First-principles data

[GGA-PBEsol] ordered KBr0.75Cl0.25 [Im-3m]: electron band mass = 0.34 mₑ
[GGA-PBEsol] Mg2Hg2OF6 [Pmmn]: electron band mass = 0.56 mₑ
[GLLB-SC] Na2PdC2 [P-3m1], +2% biaxial strain in the (0001) plane: electron band mass = 0.31 mₑ
[rev-vdW-DF2] In5Al2N7 [C2], +1.6% biaxial strain in the (001) plane: electron band mass = 0.07 mₑ
[optB88-vdW] Mg5ZnO6 [Cmmm], at 2.5 GPa: electron band mass = 0.32 mₑ
[LDA] AlIn3P4 [Cm]: electron band mass = 0.11 mₑ
[PBE+D3(BJ)] Hf2ZrS2Se4 [Cm] (remark: doubtful): electron band mass = 0.47 mₑ
[GGA-PBEsol] ordered Sn0.5Ge0.5Se0.5S1.5 [P1], -1% uniaxial strain along [001]: electron band mass = 0.29 mₑ
[GGA-PBEsol] B4N3P [Cm], -0.75% biaxial strain in the (001) plane: electron band mass = 0.43 mₑ
[GLLB-SC] Sn3Se4S2, sheet (remark: doubtful): electron band mass = 0.36 mₑ
[rev-vdW-DF2] Sn3SSe5 [P3m1]: electron band mass = 0.28 mₑ
[PBEsol+U] La2CrO6 [I-42m], on the lattice of La2MoO6 (remark: doubtful): electron band mass = 1.45 mₑ